First-principles data

formula  symmetry  method  E_f [eV/atom]
Mg3ZnAl2P2N8  P1  r2SCAN  -1.12